Relaxed structures from a DFT study of Mo on Si's site at the Si core of the Frank partial of vacancy type in SiC (P63mc)

They can include metastable forms and reference structures, such as a clean host or a free molecule. Learned potentials proposed many of the starting structures, and made any amorphous part.

The defect in the dipole's cell (C360MoSi359, charge -2), relaxed in r2SCAN:
720
Lattice="15.9459 -19.0004 0.0069 16.0182 19.0004 0.1043 0 0 12.3107" pbc="T T T"
C 14.191 -6.49 0.044
Si 24.798 -8.018 0.068
C 19.476 -6.546 0.057
Si 15.978 -5.928 0.056
Si 21.232 -5.855 0.059
C 16.021 -4.059 0.083
C 21.238 -3.999 0.065
C 10.703 -3.711 0.06
Si 17.788 -3.435 0.081
Si 12.543 -3.337 0.088
C 17.854 -1.564 0.103
Si 16.12 -0.933 0.124
C 16.101 0.932 0.142
C 21.178 0.914 0.109
Si 19.484 1.546 0.122
C 8.986 2.868 0.113
C 14.284 3.413 0.14
C 19.476 3.419 0.112
Si 10.73 3.752 0.142
Si 21.251 3.952 0.108
Si 16.027 4.057 0.123
C 10.688 5.611 0.107
Si 7.122 5.754 0.063
C 21.278 5.826 0.098
C 16.007 5.932 0.104
Si 12.457 6.384 0.107
Si 17.772 6.566 0.096
C 7.131 7.66 0.062
C 12.467 8.262 0.09
C 17.768 8.46 0.083
Si 10.66 8.697 0.084
Si 15.992 9.079 0.085
C 10.662 10.578 0.069
C 12.68 -1.511 0.163
Si 10.973 -0.868 0.218
Si 14.374 1.552 0.174
C 11.034 0.92 0.275
Si 9.216 1.026 0.388
Si 6.356 0.228 1.226
C 7.996 -3.324 1.408
Si 4.459 -2.309 1.428
C 4.499 -0.359 1.356
C 16.8 -16.75 1.49
C 18.628 -14.197 1.526
C 13.253 -14.025 1.521
Si 15.045 -13.48 1.526
Si 20.413 -13.513 1.549
C 15.05 -11.564 1.547
C 9.73 -11.118 1.529
Si 13.288 -10.828 1.542
C 7.945 -8.4 1.508
Si 11.513 -8.154 1.542
C 6.165 -5.683 1.482
Si 7.969 -5.233 1.466
C 2.634 -2.905 1.46
Mo 24.058 -0.542 1.522
Si 0.806 0.324 1.454
C 6.353 2.287 1.481
Si 2.674 2.88 1.481
C 20.406 -11.584 1.573
Si 18.613 -10.991 1.561
C 18.599 -9.093 1.576
C 13.266 -8.934 1.555
C 23.925 -8.736 1.6
Si 16.831 -8.454 1.573
Si 22.12 -8.289 1.59
C 16.84 -6.566 1.592
C 22.115 -6.423 1.598
C 11.516 -6.27 1.555
Si 18.608 -5.931 1.598
Si 13.335 -5.834 1.584
Si 23.86 -5.661 1.6
C 18.638 -4.062 1.616
C 13.39 -3.984 1.623
C 23.823 -3.839 1.596
Si 15.176 -3.417 1.627
Si 20.394 -3.395 1.613
Si 9.814 -3.014 1.602
C 29.119 -2.925 1.6
Si 25.403 -2.771 1.595
C 20.475 -1.54 1.63
Si 18.718 -0.936 1.644
C 30.926 -0.301 1.587
Si 27.383 0.574 1.639
C 27.42 2.547 1.607
Si 29.223 3.046 1.608
Si 8.038 3.313 1.627
C 22.105 3.283 1.637
Si 23.884 3.723 1.621
C 8.032 5.224 1.614
C 23.936 5.596 1.622
C 13.369 5.847 1.649
C 18.638 5.928 1.637
Si 25.753 5.973 1.626
Si 9.778 6.108 1.639
Si 15.125 6.54 1.642
Si 20.421 6.486 1.632
C 9.798 7.991 1.624
Si 7.984 8.388 1.603
C 15.121 8.427 1.627
C 20.419 8.376 1.62
Si 23.995 8.703 1.621
Si 13.327 8.953 1.626
Si 18.658 9.068 1.62
C 13.316 10.853 1.611
C 18.644 10.97 1.608
Si 11.506 11.327 1.605
Si 22.203 11.402 1.606
Si 16.86 11.632 1.608
C 11.493 13.243 1.597
C 16.845 13.554 1.596
Si 13.216 14.104 1.598
Si 18.641 14.169 1.587
Si 14.979 16.759 1.585
C 15.263 -1.553 1.664
Si 13.54 -0.914 1.698
C 13.552 0.928 1.726
C 18.653 0.926 1.668
Si 22.122 1.389 1.664
Si 16.933 1.56 1.679
C 11.672 3.325 1.691
C 16.883 3.44 1.663
Si 13.405 3.995 1.676
Si 18.636 4.049 1.652
C 9.943 -1.18 1.787
Si 11.818 1.51 1.788
C 25.61 0.348 1.892
C 8.758 -0.07 2.038
C 7.281 -0.565 2.61
Si 7.18 -2.516 2.903
Si 3.574 0.305 2.932
C 14.072 -16.683 3.042
Si 15.892 -16.093 3.038
Si 8.846 -7.861 3.046
C 8.83 -5.958 3.023
Si 5.313 -4.955 3.014
C 5.347 -3.008 2.976
C 1.736 -0.324 2.98
C 3.597 2.239 3.01
Si 5.409 2.91 3.03
C 15.929 -14.167 3.061
Si 17.723 -13.551 3.069
Si 12.388 -13.303 3.064
C 17.724 -11.633 3.094
C 12.388 -11.387 3.079
Si 15.948 -10.966 3.09
Si 21.268 -10.876 3.119
Si 10.637 -10.583 3.069
C 15.937 -9.072 3.106
C 21.253 -8.99 3.124
C 10.6 -8.686 3.074
Si 14.178 -8.367 3.1
Si 19.475 -8.427 3.12
Si 24.798 -8.014 3.136
C 14.191 -6.489 3.121
C 19.478 -6.542 3.136
C 24.797 -6.144 3.132
Si 15.978 -5.928 3.134
Si 21.235 -5.847 3.139
Si 10.658 -5.577 3.094
Si 26.507 -5.202 3.128
C 10.703 -3.711 3.137
Si 22.985 -3.262 3.136
C 26.468 -3.268 3.118
Si 28.164 -2.311 3.138
C 5.39 4.875 3.08
Si 7.121 5.754 3.14
C 7.13 7.661 3.139
C 10.661 10.579 3.142
C 21.306 10.834 3.146
C 15.975 10.983 3.149
Si 14.174 11.563 3.147
Si 19.541 11.577 3.144
C 14.151 13.501 3.137
C 19.53 13.501 3.128
Si 15.931 14.189 3.133
C 15.913 16.117 3.122
Si 17.734 16.75 3.104
C 16.021 -4.06 3.161
C 21.245 -3.988 3.153
Si 17.788 -3.435 3.16
Si 12.543 -3.337 3.166
C 17.854 -1.565 3.184
C 12.68 -1.511 3.24
C 23.088 -1.387 3.247
Si 16.121 -0.934 3.202
Si 21.317 -0.9 3.202
C 28.173 -0.256 3.173
Si 30.015 0.358 3.15
C 16.1 0.931 3.224
C 21.214 0.922 3.222
Si 19.51 1.545 3.205
C 8.986 2.868 3.191
C 24.722 3.046 3.158
Si 26.559 3.302 3.155
C 14.284 3.413 3.218
C 19.484 3.418 3.188
Si 10.73 3.753 3.219
Si 21.262 3.939 3.176
Si 16.027 4.057 3.202
C 26.611 5.234 3.164
C 10.688 5.612 3.184
C 21.282 5.819 3.164
C 16.007 5.932 3.182
Si 23.082 6.294 3.159
Si 12.457 6.384 3.184
Si 17.772 6.566 3.175
C 23.08 8.181 3.157
C 12.467 8.263 3.168
C 17.768 8.46 3.161
Si 10.659 8.699 3.16
Si 21.326 8.937 3.156
Si 15.992 9.08 3.162
Si 10.973 -0.868 3.296
Si 24.506 1.204 3.326
Si 14.374 1.552 3.254
C 11.034 0.92 3.353
Si 9.216 1.025 3.466
Si 6.356 0.228 4.304
C 4.499 -0.359 4.435
Si 7.969 -5.232 4.544
C 7.996 -3.324 4.486
C 2.634 -2.905 4.538
Si 4.459 -2.309 4.506
Si 0.811 0.323 4.537
C 16.801 -16.751 4.57
C 18.628 -14.197 4.604
C 13.247 -14.035 4.599
Si 15.041 -13.486 4.604
Si 20.413 -13.513 4.627
C 15.049 -11.568 4.624
C 20.407 -11.584 4.65
C 9.735 -11.108 4.607
Si 18.612 -10.991 4.639
Si 13.29 -10.824 4.62
C 13.267 -8.931 4.633
C 7.945 -8.399 4.585
Si 11.513 -8.154 4.619
C 11.515 -6.27 4.633
C 6.164 -5.683 4.56
C 6.353 2.287 4.559
Si 2.675 2.88 4.559
C 18.599 -9.094 4.654
C 23.926 -8.736 4.674
Si 16.83 -8.454 4.651
Si 22.119 -8.294 4.667
C 16.839 -6.567 4.67
C 22.116 -6.43 4.675
Si 18.607 -5.933 4.677
Si 13.335 -5.834 4.662
Si 23.864 -5.688 4.672
C 18.634 -4.065 4.697
C 13.389 -3.984 4.7
C 23.839 -3.876 4.674
Si 15.175 -3.417 4.705
Si 20.387 -3.398 4.694
Si 9.813 -3.014 4.68
Si 25.485 -2.939 4.676
C 29.12 -2.929 4.676
C 15.261 -1.554 4.742
C 20.445 -1.548 4.728
Si 24.204 -1.069 4.72
Si 18.706 -0.935 4.73
C 30.94 -0.304 4.675
Si 27.228 0.524 4.708
C 18.661 0.927 4.745
Si 22.201 1.466 4.738
C 27.393 2.52 4.693
Si 29.204 3.025 4.689
Si 8.037 3.313 4.705
C 22.106 3.337 4.718
C 16.887 3.44 4.74
Si 23.893 3.766 4.704
Si 18.643 4.046 4.728
C 8.032 5.224 4.691
C 23.943 5.626 4.698
C 13.368 5.847 4.726
C 18.64 5.926 4.714
Si 25.761 5.987 4.704
Si 9.778 6.107 4.716
Si 15.124 6.54 4.719
Si 20.424 6.483 4.704
C 9.799 7.991 4.701
Si 7.985 8.387 4.679
C 15.121 8.427 4.704
C 20.421 8.374 4.695
Si 23.996 8.705 4.696
Si 13.328 8.953 4.703
Si 18.659 9.067 4.697
C 13.316 10.853 4.688
C 18.644 10.969 4.685
Si 11.506 11.325 4.677
Si 22.203 11.403 4.683
Si 16.86 11.631 4.685
C 11.49 13.242 4.663
C 16.845 13.554 4.674
Si 13.216 14.101 4.674
Si 18.64 14.169 4.664
Si 14.982 16.757 4.663
Si 13.539 -0.914 4.776
C 25.341 0.435 4.797
C 13.552 0.928 4.805
Si 16.94 1.561 4.757
C 11.672 3.325 4.769
Si 13.404 3.994 4.754
C 9.943 -1.18 4.864
Si 11.818 1.51 4.866
C 8.758 -0.07 5.115
C 7.281 -0.565 5.687
Si 7.179 -2.516 5.981
Si 3.574 0.304 6.011
C 14.062 -16.692 6.12
Si 15.885 -16.098 6.115
C 15.925 -14.171 6.138
Si 17.72 -13.554 6.147
Si 12.391 -13.299 6.141
Si 10.64 -10.578 6.147
Si 8.846 -7.86 6.123
C 8.83 -5.958 6.1
Si 5.313 -4.955 6.092
C 5.347 -3.008 6.054
C 1.737 -0.326 6.061
C 3.596 2.238 6.088
Si 5.409 2.91 6.108
C 17.723 -11.635 6.172
C 12.392 -11.383 6.156
Si 15.947 -10.968 6.168
Si 21.268 -10.878 6.196
C 15.936 -9.073 6.184
C 21.253 -8.993 6.201
C 10.601 -8.683 6.153
Si 14.177 -8.367 6.178
Si 19.474 -8.43 6.198
Si 24.799 -8.026 6.215
C 14.191 -6.489 6.199
C 19.478 -6.545 6.213
C 24.801 -6.161 6.211
Si 15.977 -5.929 6.212
Si 21.235 -5.858 6.216
Si 10.657 -5.577 6.171
Si 26.52 -5.242 6.215
C 16.019 -4.06 6.239
C 21.246 -3.999 6.228
C 10.703 -3.711 6.215
Si 17.785 -3.436 6.238
Si 12.542 -3.337 6.243
Si 22.988 -3.307 6.219
C 26.496 -3.318 6.216
Si 28.17 -2.324 6.218
C 23.138 -1.427 6.242
C 28.121 -0.273 6.227
Si 29.987 0.351 6.214
C 24.727 3.097 6.24
Si 26.555 3.316 6.233
C 5.389 4.874 6.158
C 26.617 5.249 6.241
Si 7.122 5.754 6.218
C 21.281 5.831 6.245
Si 23.082 6.308 6.236
C 7.131 7.66 6.216
C 23.08 8.191 6.235
C 12.469 8.261 6.245
C 17.768 8.46 6.238
Si 10.661 8.695 6.237
Si 21.325 8.94 6.232
Si 15.993 9.079 6.24
C 10.665 10.575 6.219
C 21.305 10.836 6.223
C 15.975 10.982 6.227
Si 14.174 11.56 6.225
Si 19.54 11.578 6.222
C 14.149 13.498 6.215
C 19.53 13.501 6.206
Si 15.93 14.188 6.211
C 15.913 16.115 6.201
Si 17.734 16.749 6.183
C 17.845 -1.566 6.265
C 12.678 -1.511 6.317
Si 16.115 -0.934 6.282
Si 21.341 -0.908 6.251
C 16.103 0.931 6.301
C 21.255 0.912 6.281
Si 24.48 1.249 6.265
Si 19.534 1.538 6.276
Si 14.375 1.552 6.331
C 8.985 2.868 6.269
C 14.284 3.413 6.295
C 19.491 3.415 6.265
Si 10.729 3.752 6.297
Si 21.263 3.956 6.255
Si 16.028 4.057 6.278
C 10.688 5.611 6.262
C 16.007 5.932 6.259
Si 12.458 6.383 6.262
Si 17.773 6.565 6.251
Si 10.971 -0.868 6.373
C 11.032 0.92 6.43
Si 9.215 1.026 6.542
Si 6.357 0.228 7.381
C 4.5 -0.359 7.513
C 16.796 -16.753 7.647
C 6.164 -5.682 7.638
Si 7.968 -5.233 7.622
C 7.996 -3.324 7.564
C 2.633 -2.906 7.617
Si 4.459 -2.31 7.584
Si 0.801 0.322 7.612
C 6.353 2.287 7.636
Si 2.672 2.878 7.637
C 18.626 -14.199 7.682
C 13.246 -14.036 7.677
Si 15.039 -13.488 7.682
Si 20.412 -13.515 7.704
C 15.048 -11.569 7.703
C 20.406 -11.586 7.728
C 9.736 -11.103 7.684
Si 18.612 -10.993 7.717
Si 13.29 -10.824 7.699
C 18.599 -9.095 7.731
C 13.266 -8.931 7.712
Si 16.83 -8.455 7.728
C 7.945 -8.396 7.663
Si 22.12 -8.299 7.745
Si 11.512 -8.153 7.698
C 16.839 -6.568 7.748
C 11.515 -6.269 7.711
Si 13.334 -5.834 7.74
Si 24.217 -1.078 7.748
C 30.918 -0.307 7.747
C 11.497 13.224 7.75
Si 18.64 14.169 7.742
Si 14.979 16.755 7.742
C 23.927 -8.743 7.753
C 22.117 -6.437 7.753
Si 18.607 -5.934 7.754
Si 23.868 -5.705 7.753
C 18.636 -4.065 7.772
C 13.388 -3.985 7.778
C 23.845 -3.895 7.753
Si 15.172 -3.418 7.782
Si 20.39 -3.4 7.769
Si 9.813 -3.014 7.758
Si 25.489 -2.957 7.754
C 29.12 -2.933 7.757
C 15.255 -1.554 7.818
C 20.466 -1.546 7.785
Si 18.716 -0.937 7.798
C 25.34 0.438 7.752
Si 27.218 0.52 7.758
C 18.674 0.926 7.816
Si 22.236 1.47 7.824
Si 16.946 1.56 7.831
C 27.388 2.521 7.769
Si 29.198 3.024 7.766
Si 8.037 3.313 7.783
C 11.672 3.326 7.846
C 22.106 3.341 7.795
C 16.887 3.439 7.816
Si 23.89 3.785 7.772
Si 13.405 3.994 7.831
Si 18.642 4.046 7.801
C 8.032 5.224 7.769
C 23.941 5.641 7.776
C 13.369 5.846 7.804
C 18.64 5.927 7.79
Si 25.761 5.993 7.779
Si 9.779 6.107 7.794
Si 15.126 6.539 7.796
Si 20.42 6.493 7.78
C 9.801 7.989 7.779
Si 7.985 8.383 7.757
C 15.123 8.426 7.782
C 20.419 8.381 7.773
Si 23.996 8.709 7.775
Si 13.33 8.949 7.781
Si 18.658 9.07 7.774
C 13.32 10.848 7.766
C 18.643 10.971 7.763
Si 11.51 11.312 7.759
Si 22.203 11.404 7.761
Si 16.859 11.631 7.763
C 16.844 13.553 7.752
Si 13.218 14.096 7.754
C 9.943 -1.18 7.943
Si 13.535 -0.914 7.853
C 13.55 0.928 7.881
Si 11.816 1.51 7.942
C 8.758 -0.071 8.194
C 7.281 -0.565 8.765
C 5.347 -3.009 9.132
Si 7.18 -2.516 9.058
C 1.734 -0.326 9.135
Si 3.573 0.304 9.087
C 14.057 -16.693 9.197
Si 15.882 -16.099 9.192
C 15.923 -14.172 9.217
Si 17.719 -13.555 9.225
Si 12.387 -13.303 9.218
C 12.39 -11.386 9.234
Si 15.946 -10.969 9.246
Si 10.639 -10.579 9.226
C 10.6 -8.684 9.232
Si 8.846 -7.861 9.203
C 8.83 -5.958 9.179
Si 10.657 -5.577 9.25
Si 5.313 -4.955 9.17
Si 24.486 1.243 9.202
C 3.596 2.237 9.165
Si 5.409 2.91 9.185
C 5.389 4.874 9.236
C 17.722 -11.636 9.25
Si 21.268 -10.879 9.274
C 15.936 -9.074 9.262
C 21.253 -8.995 9.279
Si 14.177 -8.368 9.257
Si 19.474 -8.431 9.275
Si 24.801 -8.032 9.295
C 14.19 -6.49 9.277
C 19.477 -6.547 9.29
C 24.803 -6.17 9.291
Si 15.977 -5.929 9.289
Si 21.235 -5.861 9.293
Si 26.52 -5.25 9.297
C 16.018 -4.061 9.315
C 21.245 -4.002 9.302
C 10.703 -3.711 9.293
Si 17.783 -3.436 9.313
Si 12.542 -3.337 9.321
Si 22.988 -3.317 9.289
C 26.497 -3.328 9.291
Si 28.164 -2.326 9.296
C 17.843 -1.566 9.33
C 23.134 -1.431 9.254
Si 21.338 -0.912 9.319
C 28.093 -0.274 9.302
Si 29.975 0.351 9.29
C 8.986 2.868 9.346
C 24.713 3.087 9.309
Si 26.548 3.312 9.309
C 19.484 3.417 9.34
Si 21.25 3.971 9.323
C 26.611 5.243 9.317
C 10.688 5.611 9.34
Si 7.122 5.753 9.296
C 21.277 5.841 9.319
C 16.008 5.932 9.337
Si 23.078 6.314 9.313
Si 12.458 6.382 9.34
Si 17.773 6.566 9.328
C 7.131 7.66 9.295
C 23.078 8.194 9.314
C 12.47 8.26 9.323
C 17.769 8.46 9.316
Si 10.663 8.693 9.317
Si 21.323 8.941 9.312
Si 15.993 9.079 9.318
C 10.667 10.572 9.301
C 21.304 10.837 9.302
C 15.975 10.982 9.305
Si 14.174 11.559 9.304
Si 19.54 11.578 9.3
C 14.148 13.498 9.296
C 19.53 13.501 9.284
Si 15.929 14.188 9.29
C 15.911 16.115 9.279
Si 17.733 16.748 9.26
C 12.678 -1.511 9.396
Si 16.113 -0.934 9.353
C 16.1 0.931 9.371
C 21.252 0.914 9.351
Si 19.525 1.541 9.352
Si 14.374 1.552 9.406
C 14.284 3.413 9.372
Si 10.73 3.752 9.375
Si 16.027 4.057 9.354
Si 10.972 -0.868 9.451
C 11.032 0.92 9.508
Si 9.215 1.026 9.62
Si 6.356 0.228 10.458
C 7.996 -3.324 10.642
C 4.499 -0.359 10.59
C 16.799 -16.752 10.723
C 7.945 -8.399 10.742
C 6.164 -5.683 10.716
Si 7.969 -5.233 10.7
C 2.634 -2.905 10.694
Si 4.459 -2.31 10.661
Si 0.804 0.323 10.686
C 6.353 2.286 10.714
Si 2.673 2.879 10.713
C 18.627 -14.198 10.759
C 13.241 -14.041 10.755
Si 15.037 -13.49 10.76
Si 20.412 -13.514 10.782
C 15.046 -11.57 10.781
C 20.406 -11.585 10.806
C 9.734 -11.11 10.762
Si 18.612 -10.993 10.794
Si 13.287 -10.828 10.777
C 18.599 -9.095 10.809
C 13.266 -8.934 10.79
C 23.927 -8.739 10.835
Si 16.83 -8.455 10.805
Si 22.119 -8.298 10.823
Si 11.512 -8.154 10.776
C 16.838 -6.568 10.825
C 22.115 -6.437 10.831
C 11.515 -6.27 10.789
Si 18.605 -5.934 10.831
Si 13.335 -5.834 10.818
Si 23.866 -5.707 10.83
C 18.631 -4.067 10.847
C 23.844 -3.903 10.825
Si 20.383 -3.403 10.842
Si 9.813 -3.014 10.835
Si 25.488 -2.967 10.828
C 29.115 -2.928 10.837
C 20.438 -1.551 10.839
Si 24.194 -1.119 10.77
C 30.923 -0.305 10.818
C 25.28 0.425 10.777
Si 27.191 0.525 10.836
C 27.378 2.509 10.843
Si 29.195 3.02 10.843
Si 23.872 3.779 10.839
C 8.032 5.224 10.847
C 23.935 5.633 10.85
Si 7.985 8.386 10.837
C 13.317 10.851 10.845
C 18.643 10.97 10.841
Si 11.506 11.321 10.843
Si 22.203 11.403 10.84
Si 16.86 11.631 10.841
C 11.489 13.238 10.84
C 16.844 13.553 10.829
Si 13.214 14.1 10.834
Si 18.64 14.169 10.82
Si 14.977 16.756 10.819
C 13.389 -3.984 10.856
Si 15.175 -3.417 10.86
C 15.262 -1.553 10.896
Si 13.539 -0.914 10.931
Si 18.7 -0.934 10.866
C 18.653 0.929 10.886
Si 22.113 1.505 10.913
Si 16.934 1.562 10.904
Si 8.038 3.313 10.86
C 11.672 3.325 10.924
C 16.884 3.441 10.894
C 22.076 3.365 10.865
Si 13.405 3.994 10.909
Si 18.639 4.048 10.881
C 13.369 5.846 10.882
C 18.639 5.927 10.869
Si 25.756 5.984 10.858
Si 9.779 6.107 10.872
Si 15.125 6.539 10.874
Si 20.421 6.487 10.863
C 9.8 7.99 10.857
C 15.122 8.427 10.86
C 20.42 8.377 10.854
Si 23.995 8.705 10.855
Si 13.328 8.952 10.859
Si 18.659 9.068 10.853
C 9.943 -1.18 11.021
C 13.552 0.928 10.958
Si 11.818 1.51 11.02
C 8.758 -0.071 11.272
C 7.281 -0.565 11.843
Si 7.18 -2.516 12.136
Si 24.227 1.272 12.079
Si 5.313 -4.955 12.247
C 5.347 -3.009 12.209
C 23.067 -1.455 12.208
C 1.735 -0.325 12.212
Si 3.573 0.304 12.164
C 3.596 2.238 12.243
C 14.068 -16.686 12.271
Si 15.889 -16.095 12.268
C 15.927 -14.169 12.293
Si 17.721 -13.552 12.302
Si 12.38 -13.31 12.297
C 17.723 -11.634 12.327
C 12.384 -11.392 12.312
Si 15.947 -10.967 12.323
Si 10.636 -10.583 12.304
C 15.937 -9.073 12.339
C 10.6 -8.687 12.31
Si 14.178 -8.368 12.334
Si 8.846 -7.861 12.28
C 8.83 -5.958 12.256
Si 10.658 -5.577 12.327
Si 5.409 2.91 12.263
C 5.39 4.874 12.313
Si 17.733 16.749 12.337
Si 21.268 -10.877 12.353
C 21.253 -8.991 12.358
Si 19.474 -8.429 12.353
C 24.797 -6.15 12.378
Si 26.506 -5.211 12.388
Si 22.98 -3.295 12.355
C 26.47 -3.279 12.388
Si 28.156 -2.317 12.378
Si 21.308 -0.911 12.366
C 28.121 -0.254 12.371
Si 29.996 0.358 12.359
C 24.69 3.045 12.372
Si 26.538 3.284 12.382
C 26.601 5.221 12.395
Si 23.079 6.296 12.398
C 23.079 8.182 12.393
Si 21.325 8.938 12.391
C 21.305 10.834 12.38
C 15.975 10.983 12.383
Si 14.174 11.562 12.382
Si 19.541 11.577 12.378
C 14.15 13.5 12.372
C 19.53 13.5 12.362
Si 15.93 14.189 12.367
C 15.912 16.117 12.356
